Q: What does r2SCAN meta-GGA give for monoclinic BaMg3TiN4 in No. 8?
A: The hole polaron mass is 2.6 m_e.

Q: What does r²SCAN+rVV10 and r²SCAN give for trigonal CaMg2Bi2 in No. 164?
A: The hole polaron mass is 0.23 m_e.

Q: What does r2SCAN meta-GGA give for wurtzite-stannite Cu2ZnSiSe4?
A: The hole polaron mass is 0.66 m_e.

Task: estimate the r²SCAN+U result for trigonal LaCoTeO6 in No. 149.
Answer: hole polaron mass 18 m_e

Task: estimate the r2SCAN meta-GGA result for Be2SiO4 in R-3.
Answer: hole polaron mass 12 m_e

Q: What does r2SCAN meta-GGA give for tetragonal NaAgO in No. 139?
A: The hole polaron mass is 6.6 m_e.

Q: What does r²SCAN+rVV10 and r²SCAN give for MgCd3Te4 in Amm2?
A: The hole polaron mass is 0.77 m_e.

Task: estimate the r2SCAN meta-GGA result for tetragonal CuZn2GaS4 in No. 121.
Answer: hole polaron mass 1.2 m_e

Q: What does r²SCAN+rVV10 and r²SCAN give for Cd2ZnTe2Se in Cmc21?
A: The hole polaron mass is 0.53 m_e.

Q: What does r²SCAN+rVV10 and r²SCAN give for orthorhombic MgCdTe2 in No. 31?
A: The hole polaron mass is 0.73 m_e.

Task: estimate the r2SCAN meta-GGA result for tetragonal AgPN2 in No. 122.
Answer: hole polaron mass 2.2 m_e

Task: estimate the r²SCAN+rVV10 and r²SCAN result for monoclinic Cd2Ge2As3P in No. 5.
Answer: hole polaron mass 0.14 m_e

Q: What does r2SCAN meta-GGA give for La2BiCuS5 in Pnma?
A: The hole polaron mass is 1.9 m_e.

Q: What does r²SCAN+rVV10 and r²SCAN give for triclinic ZnGa2Te2Se2 in No. 1?
A: The hole polaron mass is 0.47 m_e.

Q: What does r²SCAN+rVV10 and r²SCAN give for chalcopyrite-ordered Ga2SbAs?
A: The hole polaron mass is 0.30 m_e.

Task: estimate the r²SCAN+rVV10 and r²SCAN result for CdIn4I6 in P4/mnc.
Answer: hole polaron mass 1.3 m_e

Task: estimate the r2SCAN meta-GGA result for tetragonal Li2PbGeS4 in No. 121.
Answer: hole polaron mass 1.7 m_e

Task: estimate the r2SCAN meta-GGA result for ramsdellite-type TiO2.
Answer: hole polaron mass 4.9 m_e

Task: estimate the r²SCAN+rVV10 and r²SCAN result for rhombohedral CaMgP2Se6 in No. 146.
Answer: hole polaron mass 1.9 m_e

Q: What does r2SCAN meta-GGA give for monoclinic YMoN3 in No. 11?
A: The hole polaron mass is 1.2 m_e.

Q: What does r2SCAN meta-GGA give for tetragonal Zr2Pd2AlBi in No. 122?
A: The hole polaron mass is 1.4 m_e.

Task: estimate the r²SCAN+rVV10 and r²SCAN result for tetragonal Mg3CdTe4 in No. 115.
Answer: hole polaron mass 1.0 m_e

Task: estimate the r2SCAN meta-GGA result for rhombohedral Ba2LuBiO6 in No. 148.
Answer: hole polaron mass 4.3 m_e

Q: What does r2SCAN meta-GGA give for triclinic TlC3H2S in No. 2?
A: The hole polaron mass is 3.7 m_e.